hybrid DFT (HSE06) run on BiMgRbCl6 [P312, #149], 1.5 GPa finished: onset of strong absorption (10 per μm) = 5.142 eV, reflectance at 589 nm = 8.370 %, refractive index at 589 nm = 1.814, extinction coefficient at 589 nm = 0.000, refractive index at 193 nm = 2.384, extinction coefficient at 193 nm = 0.757
mBEEF run on MgTe [Fm-3m], +1% uniaxial strain along [001], other dimensions held finished: onset of strong absorption (10 per μm) = 2.946 eV, reflectance at 589 nm = 26.02 %, refractive index at 589 nm = 3.083, extinction coefficient at 589 nm = 0.000, refractive index at 193 nm = 1.711, extinction coefficient at 193 nm = 2.760
DFT-PBEsol run on Ta2LuLaN4O2 [Fmm2, #42] finished: onset of strong absorption (10 per μm) = 1.643 eV, reflectance at 589 nm = 35.23 %, refractive index at 589 nm = 3.688, extinction coefficient at 589 nm = 0.893, refractive index at 193 nm = 2.251, extinction coefficient at 193 nm = 1.393
mBEEF run on discandium trisulfide (Sc2S3) [Fddd, #70] finished: onset of strong absorption (10 per μm) = 2.730 eV, reflectance at 589 nm = 25.27 %, refractive index at 589 nm = 3.022, extinction coefficient at 589 nm = 0.006, refractive index at 193 nm = 1.732, extinction coefficient at 193 nm = 1.572
hybrid DFT (HSE06) run on Li9NTe3 [Pm-3m, #221] finished: onset of strong absorption (10 per μm) = 4.334 eV, reflectance at 589 nm = 16.91 %, refractive index at 589 nm = 2.397, extinction coefficient at 589 nm = 0.000, refractive index at 193 nm = 2.335, extinction coefficient at 193 nm = 1.972
DFT (r2SCAN) run on carborundum (SiC) [P3m1, #156], uniaxial [1-100] strain of +2% finished: onset of strong absorption (10 per μm) = 5.078 eV, reflectance at 589 nm = 20.49 %, refractive index at 589 nm = 2.654, extinction coefficient at 589 nm = 0.000, refractive index at 193 nm = 3.987, extinction coefficient at 193 nm = 1.243 [lab value: unstrained SiC (hexagonal (moissanite), P63mc): refractive index 2.65 (single crystal)]
hybrid DFT (HSE06) run on Bi2SO6 [Cmce, #64] (remark: doubtful: the result may have an error that comes from the set-up or the analysis) finished: onset of strong absorption (10 per μm) = 3.003 eV
DFT (r2SCAN) run on CdPb4SeTe4 [I4/mmm, #139] finished: onset of strong absorption (10 per μm) = 1.506 eV, reflectance at 589 nm = 59.16 %, refractive index at 589 nm = 5.809, extinction coefficient at 589 nm = 3.246, refractive index at 193 nm = 1.284, extinction coefficient at 193 nm = 1.339
DFT-PBEsol run on SnGa2MgN4 [Fmm2, #42] finished: onset of strong absorption (10 per μm) = 2.795 eV, reflectance at 589 nm = 20.95 %, refractive index at 589 nm = 2.654, extinction coefficient at 589 nm = 0.278, refractive index at 193 nm = 2.588, extinction coefficient at 193 nm = 1.581
DFT-PBEsol run on Be3Cd5S7Te [Cm, #8] finished: onset of strong absorption (10 per μm) = 2.925 eV, reflectance at 589 nm = 23.99 %, refractive index at 589 nm = 2.915, extinction coefficient at 589 nm = 0.110, refractive index at 193 nm = 2.326, extinction coefficient at 193 nm = 2.121
hybrid DFT (HSE06) run on WY6O12 [R-3, #148], 4 GPa finished: onset of strong absorption (10 per μm) = 5.048 eV, reflectance at 589 nm = 11.81 %, refractive index at 589 nm = 2.047, extinction coefficient at 589 nm = 0.000, refractive index at 193 nm = 2.042, extinction coefficient at 193 nm = 0.523
DFT-PBEsol run on AuTlThSe3 [Cmcm, #63] finished: onset of strong absorption (10 per μm) = 2.085 eV, reflectance at 589 nm = 39.72 %, refractive index at 589 nm = 4.348, extinction coefficient at 589 nm = 0.503, refractive index at 193 nm = 1.823, extinction coefficient at 193 nm = 1.920
DFT (r2SCAN) run on ordered CuIn0.5Al0.5Se2 [Fmm2, #42] finished: onset of strong absorption (10 per μm) = 1.841 eV, reflectance at 589 nm = 25.68 %, refractive index at 589 nm = 2.925, extinction coefficient at 589 nm = 0.581, refractive index at 193 nm = 2.405, extinction coefficient at 193 nm = 1.863
TPSSh run on BaF2 [P63/mmc], at 8 GPa finished: onset of strong absorption (10 per μm) = 8.494 eV, reflectance at 589 nm = 6.012 %, refractive index at 589 nm = 1.650, extinction coefficient at 589 nm = 0.000, refractive index at 193 nm = 1.787, extinction coefficient at 193 nm = 0.000 [lab value: BaF2 (Fm-3m) at ambient pressure: refractive index 1.5 (emission peak 310 nm)]
DFT-PBEsol run on ordered Al0.75Ga0.25O [C2, #5], (001) biaxial strain, ε = +1% finished: onset of strong absorption (10 per μm) = 2.593 eV, reflectance at 589 nm = 17.47 %, refractive index at 589 nm = 2.436, extinction coefficient at 589 nm = 0.000, refractive index at 193 nm = 2.092, extinction coefficient at 193 nm = 0.854
hybrid DFT (HSE06) run on zinc metasilicate (ZnSiO3) [Pnma, #62] finished: onset of strong absorption (10 per μm) = 7.259 eV, reflectance at 589 nm = 8.675 %, refractive index at 589 nm = 1.835, extinction coefficient at 589 nm = 0.000, refractive index at 193 nm = 2.082, extinction coefficient at 193 nm = 0.007 [lab value: ZnSiO3 (amorphous): refractive index 1.65 (at 589 nm)]
mBJ run on TaLaN2O [P3221, #154] finished: onset of strong absorption (10 per μm) = 2.684 eV, reflectance at 589 nm = 26.50 %, refractive index at 589 nm = 3.121, extinction coefficient at 589 nm = 0.004, refractive index at 193 nm = 2.294, extinction coefficient at 193 nm = 1.393
DFT (r2SCAN) run on NbAu3Se3Te [R3m, #160] finished: onset of strong absorption (10 per μm) = 1.821 eV, reflectance at 589 nm = 38.12 %, refractive index at 589 nm = 4.016, extinction coefficient at 589 nm = 0.895, refractive index at 193 nm = 1.890, extinction coefficient at 193 nm = 1.122
DFT (r2SCAN) run on tetragonal BIT finished: onset of strong absorption (10 per μm) = 3.529 eV, reflectance at 589 nm = 22.50 %, refractive index at 589 nm = 2.805, extinction coefficient at 589 nm = 0.000, refractive index at 193 nm = 2.592, extinction coefficient at 193 nm = 2.091 [lab value: Bi4Ti3O12 (phase not stated): refractive index 2.59 (single crystal)]
HSEsol run on Ruddlesden-Popper Ba2ZrO4 [I4/mmm] finished: onset of strong absorption (10 per μm) = 5.561 eV, reflectance at 589 nm = 11.28 %, refractive index at 589 nm = 2.012, extinction coefficient at 589 nm = 0.000, refractive index at 193 nm = 2.781, extinction coefficient at 193 nm = 0.718
hybrid DFT (HSE06) run on Ga5P3As2 [C2] finished: onset of strong absorption (10 per μm) = 3.070 eV, reflectance at 589 nm = 30.38 %, refractive index at 589 nm = 3.456, extinction coefficient at 589 nm = 0.003, refractive index at 193 nm = 2.026, extinction coefficient at 193 nm = 2.808
DFT-PBEsol run on chalcopyrite MgSiAs2 [I-42d], -3% biaxial strain in the (100) plane finished: onset of strong absorption (10 per μm) = 2.145 eV, reflectance at 589 nm = 39.65 %, refractive index at 589 nm = 4.367, extinction coefficient at 589 nm = 0.373, refractive index at 193 nm = 1.330, extinction coefficient at 193 nm = 2.519
B1WC run on AgC4N3 [Ima2] finished: onset of strong absorption (10 per μm) = 4.817 eV, reflectance at 589 nm = 9.810 %, refractive index at 589 nm = 1.912, extinction coefficient at 589 nm = 0.000, refractive index at 193 nm = 1.587, extinction coefficient at 193 nm = 1.512
MN12-L run on strontium metatantalate (SrTa2O6) [P4/mmm, #123] finished: onset of strong absorption (10 per μm) = 4.217 eV, reflectance at 589 nm = 13.77 %, refractive index at 589 nm = 2.180, extinction coefficient at 589 nm = 0.000, refractive index at 193 nm = 2.340, extinction coefficient at 193 nm = 1.288
DFT (r2SCAN) run on ordered Hg0.5Zn0.5S0.5Se0.5 [P63mc, #186] finished: onset of strong absorption (10 per μm) = 2.421 eV, reflectance at 589 nm = 23.61 %, refractive index at 589 nm = 2.841, extinction coefficient at 589 nm = 0.353, refractive index at 193 nm = 2.026, extinction coefficient at 193 nm = 1.617
hybrid DFT (HSE06) run on magnesium orthostannate (Mg2SnO4) [C2/m, #12] finished: onset of strong absorption (10 per μm) = 5.360 eV, reflectance at 589 nm = 7.857 %, refractive index at 589 nm = 1.779, extinction coefficient at 589 nm = 0.000, refractive index at 193 nm = 2.015, extinction coefficient at 193 nm = 0.286
TASK run on Na4Y2ScInS8 [C2/m], +3% biaxial strain in the (100) plane finished: onset of strong absorption (10 per μm) = 3.631 eV, reflectance at 589 nm = 14.64 %, refractive index at 589 nm = 2.239, extinction coefficient at 589 nm = 0.000, refractive index at 193 nm = 2.039, extinction coefficient at 193 nm = 0.878
ωB97X run on ordered Hf0.5Zr0.5SiC2 [P3m1, #156], (0001) biaxial strain, ε = +4.5% finished: onset of strong absorption (10 per μm) = 6.404 eV, reflectance at 589 nm = 17.97 %, refractive index at 589 nm = 2.472, extinction coefficient at 589 nm = 0.000, refractive index at 193 nm = 3.892, extinction coefficient at 193 nm = 0.170
DFT (r2SCAN) run on RhCuCs2F6 [Fm-3m, #225] finished: onset of strong absorption (10 per μm) = 1.078 eV, reflectance at 589 nm = 59.41 %, refractive index at 589 nm = 0.342
evGW@r2SCAN run on AgS2TaO7 [Cmcm, #63] finished: onset of strong absorption (10 per μm) = 6.790 eV, reflectance at 589 nm = 8.674 %, refractive index at 589 nm = 1.835, extinction coefficient at 589 nm = 0.000, refractive index at 193 nm = 2.277, extinction coefficient at 193 nm = 0.110
hybrid DFT (HSE06) run on SnTl2SeTe [P21/m, #11] (remark: doubtful) finished: onset of strong absorption (10 per μm) = 1.391 eV
DFT-PBEsol run on ordered Sn0.375Ge0.625Te [Cm, #8] finished: onset of strong absorption (10 per μm) = 0.687 eV, reflectance at 589 nm = 77.60 %, refractive index at 589 nm = 2.779, extinction coefficient at 589 nm = 5.945, refractive index at 193 nm = 1.202, extinction coefficient at 193 nm = 1.983